Calculated properties

PBE0-D3(BJ)//ωB97X-D3(BJ) predicts that the gas-phase ion-pair formation e⁻ + InMe(NiPr2) → In(NiPr2)⁺ + CH3⁻ + e⁻ (remark: not checked against measurements) has a thermochemical threshold energy at 0 K of 7.32 eV.
LAK on r2SCAN geometries predicts that an O atom (bonded to 2 In, 1 Ga and 1 Zn; 3.86 Å from the defect) at interstitial H (charge +1; as a hydroxyl; nearest metals Ga at 2.3 Å, In at 2.6 Å, Ga at 2.6 Å, Zn at 2.7 Å and Ga at 2.9 Å) in amorphous InGaZnO₄ (a-InGaZnO₄) (remark: such values missed their lab check; a learned potential made the glass) has a quadrupole coupling C_Q of ¹⁷O of -2.35 MHz.
RPBE gives a single Ir adatom at an A-type step on Ir(111) with 50% Ag in the edge row, at every other site (remark: the same calculation in r2SCAN+rVV10 missed its lab check on barriers; the adatom is metastable, as it's lower once it enters or rearranges the surface; the added element's arrangement is assumed) a hopping barrier on the upper terrace of 0.591 eV, a hopping barrier along the step's foot of 1.174 eV, a barrier for descending the step by a hop, from its upper edge of 1.290 eV, a Ehrlich-Schwoebel barrier by a hop (descent saddle less terrace saddle) of 0.527 eV, a barrier for descending the step by exchange, from its upper edge of 0.423 eV and a Ehrlich-Schwoebel barrier by exchange (descent saddle less terrace saddle) of -0.340 eV.
PBEsol ΔSCF on r2SCAN geometries predicts that gallium at a substitutional site paired with tellurium at a substitutional site (Ga_Si–Te_Si) in diamond cubic Si (space group Fd-3m) (charge +1, atom: Te with 3 Si at 2.60 Å and 1 Ga at 2.72 Å, part of the defect) (remark: such values missed their lab check, which had only other elements; one k-point can split like atoms by about 0.3 eV; less sure, as charge may have moved towards the hole) has a core-level Te 3d binding-energy shift (relative to Te on Si's site at charge +2) of -0.54 eV.
rev-vdW-DF2 predicts that Hf(OMe)4 adsorbed on bare Co(0001) (coverage 0.68 per nm², intact) (remark: the same calculation in r2SCAN+rVV10 missed its lab check; counts from the monomer, though the vapour can be largely dimers) has an adsorption energy (negative if bound) of -1.59 eV.
r2SCAN+rVV10 predicts that wurtzite GaN with Sb on 25% of the cation sites (stress-free, one quasi-random Ga36Sb12N48 cell, single domain) has a clamped-ion elastic constant C33 of 370 GPa.
ωB97M-V//ωB97X-D3(BJ) gives the gas-phase dissociative ionization e⁻ + TiCl3I → TiCl3 + I⁺ + 2 e⁻ (remark: not checked against measurements; unsure, as CCSD(T) disagrees; includes a large, rough spin-orbit shift) a thermochemical threshold energy at 0 K of 12.35 eV.
PBEsol on rescaled r2SCAN geometries gives the V_Si–H complex in cubic Ni₃Si (space group Pm-3m) (H next to 3 Ni, including the vacancy's formation, H taken from H2 gas, removed Si referred to the pure element) (remark: not checked against measurements) a solution energy (without zero-point energy) of 3.44 eV and a solution energy (with zero-point energy from r2SCAN) of 3.51 eV.
HSE06 predicts that orthorhombic NiPd₂Te₂ (space group Ibam) (r2SCAN structure, axes c < a < b) has a mean Fermi velocity of 5.48 ×10⁵ m/s.
LAK on r2SCAN geometries gives an O atom (bonded to 2 In and 2 Zn; 3.28 Å from the defect) at an O vacancy (charge +2; the missing O was bonded to 1 In, 1 Ga and 2 Zn; nearest metals Zn at 2.3 Å, In at 2.7 Å, Zn at 2.7 Å, Ga at 2.9 Å and Ga at 3.3 Å) in amorphous In-Ga-Zn oxide (In:Ga:Zn = 3:1:2) (remark: such values missed their lab check; a learned potential made the glass) a quadrupole coupling C_Q of ¹⁷O of -2.13 MHz.
rev-vdW-DF2 with HSE06 band edges predicts that a platinum interstitial (Ptᵢ) in zinc blende InP (with the pure elements as reservoirs) (remark: a lower state may be missing; not checked against measurements) has a formation energy with Fermi level in mid gap of 1.54 eV and a most stable charge with Fermi level in mid gap of 0.00 e.
transition-state theory on r2SCAN+rVV10 gives Cu on Ru(0001)-supported pseudomorphic bilayer Al (one adatom) (remark: not checked against measurements; the adatom is metastable, as it's lower once it enters or rearranges the surface; the added element's arrangement is assumed; only a scale, as the barrier is under 3 kT) a rate per path of hopping in the easiest direction (25 °C) of 1.3e+12 s⁻¹, a rate per path of hopping in the easiest direction (100 °C) of 1.5e+12 s⁻¹, a rate per path of hopping in the easiest direction (250 °C) of 1.8e+12 s⁻¹ and a rate per path of hopping in the easiest direction (400 °C) of 2e+12 s⁻¹.